When BiMgO2F (P4mm) is calculated with r²SCAN+rVV10, the E_f is -2.43 eV/atom. We ran r²SCAN+U on CuCr₃O₈ (C2/m, #12) (temp. 300 K) and found that its median heat-carrier speed in the most thermally conductive direction is 2.5 km s⁻¹ and its median relaxation time of heat-carrying phonons along the highest-κ direction is 2.4 ps.